Simulation summary

DFT (r2SCAN) predicts that the (100) surface of Ir2Rh in I4/mmm (6.7 Å film) has a calculated energy band gap of 0.00 eV. DFT (PBEsol) predicts that Rh6Mg4InGa intermetallic in I4/mmm has a formation enthalpy of -0.49 eV/atom.